Within MACE-MPA-0 (machine-learned potential), ScTa2Ga4 [I4/mmm] is found to have a K_0 of 123 GPa.

Within r2SCAN, CaLaPd2Si4 [Amm2, orthorhombic] is found to have a K_0 of 102 GPa.

Within GFN1-xTB (tight binding), RhCu7 [P-6m2, hexagonal] is found to have a K_0 of 82 GPa.

Hf3VFe8 [R3m] was studied in PET-OMat-S (machine-learned potential), where its K_0 equals 128 GPa.

L12 TiCo3 [Pm-3m, cubic] was studied in SevenNet-l3i5 (machine-learned potential), where its K_0 equals 141 GPa.

ScPtAu2 [P4/mmm, tetragonal] (fixed ScPtPd2 cell) was studied in r2SCAN, where its K_0 equals 253 GPa.

Within PBEsol, Ca2Rh [I4/mcm] is found to have a K_0 of 48 GPa.

Within SevenNet-0 (machine-learned potential), PbMgAsO4F [C2/c, monoclinic] is found to have a K_0 of 78 GPa.

Within r2SCAN, FePtAl [P63/mmc, hexagonal] is found to have a K_0 of 176 GPa.

C7H10Se5 [P1] was studied in rVV10, where its K_0 equals 13 GPa.

NiCu9 [Cm] was studied in MEAM (force field), where its K_0 equals 146 GPa.

NbMoCdC [P-3m1, trigonal] was studied in PET-OMAD-S (machine-learned potential), where its K_0 equals 143 GPa.